Calculated properties

optB88-vdW//rev-vdW-DF2 run on bond-breaking step CH2CH* → CH2* + CH* on η2-CuAl(001) (b < c < a) terminated in Al/Cu (remark: not checked against measurements) finished: reaction energy (each species adsorbed separately) = 0.02 eV
DD-PBE0 on HSE06 geometries run on 4H-silicon carbide (space group P6_3mc, #186), N_C-Si_C associate, 4H polytype, charge 0, spin 1/2, on the hexagonal site of C and the quasi-cubic site of C, about Cs symmetry, nucleus: Si with 4 Si at 2.15 to 2.19 Å, part of the defect, 2.17 Å from the atom with the most spin (remark: this charge is never the stable one; rough, as it's sensitive to the k-mesh; the isotropic part lacks core polarization) finished: isotropic ²⁹Si hyperfine coupling a = -27.4 MHz, axial ²⁹Si hyperfine coupling b (A∥ = a + 2b) = -1.33 MHz
PBEsol on HSE06 geometries run on ordered Hf0.5Zr0.5O2 (space group Pc, #7), F_O-Mg_Hf associate, polar orthorhombic phase, Hf and Zr in alternate (001) planes, charge 0, spin 1/2, on the O site with 1 Hf and 2 Zr at a mean 2.11 Å, about C1 symmetry, nucleus: F with 2 Zr at 2.11 to 2.25 Å and 1 Mg at 2.28 Å, part of the defect, 3.03 Å from the atom with the most spin (remark: this charge is never the stable one; in a test radical the isotropic part was over 25% off the all-electron value) finished: isotropic ¹⁹F hyperfine coupling a = -2.58 MHz, axial ¹⁹F hyperfine coupling b (A∥ = a + 2b) = 3.72 MHz
ωB97M-V//ωB97X-D3(BJ) run on the gas-phase dissociative ionization e⁻ + MnCp(CO)(PH3) → Mn(CO)(PH3)⁺ + Cp + 2 e⁻ (remark: not checked against measurements; a ground state's spin is unsure) finished: thermochemical threshold energy at 0 K = 9.12 eV
HSE run on monoclinic zirconia (space group P2_1/c, #14), F_O-Sr_Zr associate, charge 0, spin 1/2, on the O site with 3 Zr at a mean 2.09 Å, about C1 symmetry, nucleus: Zr with 7 O at 2.03 to 2.44 Å, 2.05 Å from the atom with the most spin (remark: this charge is never the stable one) finished: quadrupole coupling eQVzz/h of ⁹¹Zr = 30.0 MHz, field-gradient asymmetry η = 0.39, net spin on the atom (in its Voronoi cell) = -0.018 electrons, net s spin on the atom (in its PAW sphere) = -0.002 electrons, net p spin on the atom (in its PAW sphere) = -0.001 electrons, net d spin on the atom (in its PAW sphere) = -0.013 electrons
r²SCAN run on interstitial O close to the interfaces between SiO2 and both polar basal faces of 4H-SiC (model 3), 0.7 Å into the amorphous SiO2 from interface 1, the Si face, (0001), of 4H-SiC against SiO2, bonded to 1 C + 1 Si at charge +2, bonded to 2 Si at charge -2 (remark: one site in one model; shallow levels aren't counted) finished: stable charge with the Fermi level at the VBM of 4H-SiC = 2 e, stable charge with the Fermi level at the CBM of 4H-SiC = 0.00 e
harmonic transition-state theory on RPBE//rev-vdW-DF2 run on reaction Hf(MeCp)2N* + H* → Hf(MeCp)N* + MeCpH* on Hf/N-terminated HfN(100), MeCpH: 1-methylcyclopentadiene (remark: an adsorbate's ring lies on the surface, and has nearly left its metal; the saddle is only one stage's, and another may be higher; the barrier may be far too high, as the path may not begin at the reactant's lowest pose; DFT didn't follow the whole path) finished: log10 of the forward rate constant in s⁻¹ (200 °C, per site at unit coverages) = -6.3, log10 of the forward rate constant in s⁻¹ (300 °C, per site at unit coverages) = -3.0, log10 of the forward rate constant in s⁻¹ (400 °C, per site at unit coverages) = -0.6
HSE run on monoclinic hafnium oxide, Mg_Hf-W_Hf associate, charge -1, spin 1/2, about C1 symmetry, nucleus: O with 1 W at 1.96 Å, 1 Hf at 2.03 Å and 1 Mg at 2.04 Å, 1.96 Å from the atom with the most spin finished: principal ¹⁷O hyperfine value (smallest in size) = 5.10 MHz, principal ¹⁷O hyperfine value (middle in size) = 6.23 MHz, principal ¹⁷O hyperfine value (largest in size) = -12.4 MHz, core-polarization part of the isotropic ¹⁷O hyperfine coupling = 2.46 MHz
RPBE//r2SCAN+rVV10 run on F-covered W(100) at a coverage of 7.5 F atoms/nm², starting from the clean surface, reaction 1/2 F2(g) → F(surface), 0.80 nm² cell (remark: r2SCAN+rVV10 missed its lab check; r2SCAN+rVV10's magnetism here may be an artefact) finished: mean reaction energy (from zero up to this coverage) = -4.32 eV, mean reaction energy (from 5.0 per nm² up to this coverage) = -4.34 eV
r2SCAN ΔSCF on r2SCAN+rVV10 geometries run on bare rutile SnO2(110), C atom (in CHO2; bonded to H and 2 O) of reacted HCOOH (split into CHO2 (on Sn) and H (on O)), coverage 0.78 per nm² (remark: not checked against measurements; other products may be lower; less sure, as electrons probably drifted into a level that the hole pulls down) finished: core-level C 1s binding-energy shift (relative to C bonded to H and 2 O in gaseous HCOOH) = -0.43 eV, final-state (screening) part of the C 1s shift (relative to C bonded to H and 2 O in gaseous HCOOH) = -2.19 eV
r2SCAN+rVV10 run on α-cristobalite SiO2(101) with a single-silanol density of 4.9 nm⁻², band of the Si-O stretch of OH bonded to Si (mixed with the bend of OH bonded to Si; the lower in wavenumber of 2 such; one mode per cell) at the reacting site after the step O-H* + MoCl5 → O-MoCl4* + HCl, 1.6 nm² cell (remark: not checked against measurements; the product may have lower forms) finished: infrared intensity (per cell, field normal to the surface) = 27 km/mol
HSE06 on r2SCAN geometries run on amorphous In-Ga-Zn oxide (In:Ga:Zn = 2:3:1), Ga atom (bonded to 4 O at 1.86 to 1.90 Å), defect-free, quenched sample 3 (remark: such values missed their lab check; a learned potential made the glass) finished: quadrupole coupling C_Q of ⁷¹Ga = -12.3 MHz
ωB97M-V//ωB97X-D3(BJ) run on gas-phase dissociation Pd(OH)(Me-amd) → Pd(Me-amd) + OH, Me-amd: N,N'-dimethylacetamidinato (remark: not checked against measurements) finished: bond dissociation energy at 0 K = 2.85 eV
LAK on r2SCAN geometries run on amorphous In-Zn-O with In:Zn = 2:1, Zn atom (bonded to 4 O; 3.85 Å from the defect) at interstitial H (charge -1; as a hydroxyl; nearest metals Zn at 2.5 Å, In at 2.5 Å, Zn at 2.5 Å, In at 2.9 Å and Zn at 3.1 Å) (remark: such values missed their lab check; a learned potential made the glass; it may ionize in a larger cell; metals trap two of the electrons, and in HSE06 such forms are almost never as stable as charge +1) finished: quadrupole coupling C_Q of ⁶⁷Zn = 35.6 MHz
rev-vdW-DF2 run on reaction Al(N(CH3)2)(iPr-amd)* → Al(iPr-amd)* + N(CH3)2* on Al-terminated NiAl(100), iPr-amd: N,N'-diisopropylacetamidinate finished: Al-N distance in the transition state (breaking bond) = 2.17 Å, magnitude of the transition state's imaginary frequency (rigid slab) = 72 cm-1, zero-point correction to the forward barrier = -0.02 eV
PBEsol on r2SCAN+rVV10 geometries run on a shorted capacitor of tetragonal (P4mm) PbTiO3 (001) between Au(001) electrodes, 16 cation planes thick, ending in TiO2 below and PbO above, fcc Au strained to fit the film, abrupt single-domain model, polarized toward the top interface (remark: not checked against measurements; the electrode is strained by up to 5.7%; a band edge may be pinned at the Fermi level) finished: out-of-plane electric field in the film (negative if it opposes the polarization) = -2.3 MV/cm